Calculated properties

Crystal  Space group  Case  Method  Remark  Result  experimental value
MgB12C2  Imma  -  r2SCAN+rVV10  -  net spin moment 0.00 μB/atom  -
Zr5Sb3O  P63/mcm  (0001) surface  r2SCAN  -  E_surf 1.17 J m⁻²  -
VO₂  Pbca  -  r2SCAN  -  formation energy with respect to competing phases 33 meV per atom  -
Os₃AsP₅  Pmn2₁  -  r2SCAN+rVV10  -  enthalpy of formation -0.54 eV per atom  -
MgCo₂Ge₂  I4/mmm  -  r2SCAN  -  net spin moment 0.00 μB/atom  -
Rb₂TiO₃  C2/c  -  r2SCAN  -  shear modulus of elasticity 7 GPa; elastic modulus (E) 19 GPa  -
FeTi₁₁O₂₄  Immm  -  r2SCAN+U  -  enthalpy of formation -3.11 eV per atom  -
Ag4AuRu3(SO4)8  C2/m  -  r2SCAN  the magnetic order is undecided  max. atomic moment 0.81 μB; magnetic polarization J 0.06 T; FM stabilisation energy against the most favourable competing order 0.0 meV per magnetic atom  -
Y₂CuAl₃  P6₃/mmc  (20-21) slab  r2SCAN  -  E_surf 1.37 J m⁻²  -
TlPa₃O₈  P-3m1  (0001) slab  r2SCAN+rVV10  may be polar  E_surf 1.27 J m⁻²  -
Sr₂Y₃O₃N₂  I4/mmm  -  r2SCAN+rVV10  -  enthalpy of formation -2.63 eV per atom  -
Mn₂Co₃Sb₂  R3m  -  r2SCAN  -  max. atomic moment 3.65 μB; magnetic polarization J 1.04 T; magnitude of the spin polarization at the Fermi level 72 %; FM stabilisation energy against the most favourable competing order 22 meV per magnetic atom  Co1.5MnSb (alloy, L2_1/C1_b): saturation moment per atom 1.4 μB
SiTe3O8  Ia-3  -  derived from a search for surface states (r2SCAN)  a learned potential puts a cut that couldn't be used 0.29 J/m² lower  fraction of the bulk semilocal band gap retained at the surface 45 %  -
LaNd₆BiO₁₂  R-3  (0001) slab  band alignment in G0W0 (on r2SCAN's bands)  about 0.7 eV more on a face of like energy; 4f levels left out  ionisation energy of the most stable surface (G₀W₀) 4.09 eV; EA (G0W0) -0.47 eV  -
La₂₃MoO₂₄(O₂)₁₂  Pm  -  r2SCAN  -  net spin moment 0.04 μB/atom  -
BeSiN₂  Pmc2₁  -  HSE06  -  N_v*K* (electrons, HSE06) 2; HSE06 electron effective mass along the lightest direction 0.34 m₀; effective mass m* of electrons along the axis of largest mass from the HSE06 hybrid functional 0.58 m₀; minimum same-k energy spacing from the lowest conduction band to the next near the conduction band minimum in HSE06 2.17 eV; assured electron complexity factor (HSE06) 2; assured DOS mass m_d* for electrons from HSE06 0.74 m₀  -